formula  space group  system  theory  remark  result
TiAu5  Cmmm  at 5 GPa  r2SCAN meta-GGA  -  net spin moment 0.2 μ_B/atom
SrAl2O4  Pnma  on the lattice of CaAl2O4  r2SCAN meta-GGA  without LO-TO splitting  ω_max(Γ) 823 cm^-1